Computed values

(101) surface of α-cristobalite SiO2 with 4.9 Q³ silanols per nm², reaction La-O-H* + TiCl4 → La-O-TiCl3* + HCl (next cycle's ligand exchange; following O-H* + LaCp3 → O-La(C5H5)2* + CpH and then O-La(C5H5)2* + H2O → O-La(C5H5)(OH)* + CpH and then O-La(C5H5)(OH)* + H2O → O-La(OH)2* + CpH; the grafted La is bonded to two O and two OH of the surface), cell area 1.63 nm² by r²SCAN+rVV10 (remark: the starting surface has a lower form) => highest occupied level of the slab (before the step, relative to vacuum) -7.07 eV, lowest unoccupied level of the slab (before the step, relative to vacuum) -1.37 eV, change in the cell's outward dipole (at the transition state, from the surface before the step) -0.32 e Å
a-Si3N4 surface at coverages of 4.3 nm⁻² for NH2 and 4.3 nm⁻² for NH, etch step (*N)2(*NH)Si(NH2) + HF(g) + H2O(g) → (*N)2(*NH)SiF + H2O(g) + NH3(g) (HF replacing NH2, with H2O as the proton's relay), initial coordination shell of the reacting Si: 4 N at 1.71, 1.71, 1.81 and 1.85 Å, scissile bond 1.71 Å, supercell area 1.16 nm² by r²SCAN+rVV10 (remark: its edge-sharing tetrahedra may be unusually reactive; one patch of a glass that a learned potential made; one site of one small amorphous model; the surface is metastable, as it has a lower form) => highest occupied level of the slab (after the step, with any gaseous product gone, relative to vacuum) -4.74 eV, lowest unoccupied level of the slab (after the step, with any gaseous product gone, relative to vacuum) -0.88 eV, change in the cell's outward dipole (after the step, with any gaseous product gone, from the surface before the step) -0.15 e Å
Br/Ge(100)-(2×1) with Br-Ge-Ge-Br dimers, etch step (*Ge)2GeBr2 + H2O(g) → (*Ge)GeBr2(OH) + *GeH (H2O breaking the Ge-Ge back bond; once the site has reacted with 1 Br2), cell area 1.28 nm² by r²SCAN+rVV10 (remark: includes the strain of a crowded layer; its k-points omit Γ, so the gap may be too wide; one ligand starts as a bridge to another atom) => highest occupied level of the slab (before the step, relative to vacuum) -5.96 eV, lowest unoccupied level of the slab (before the step, relative to vacuum) -4.90 eV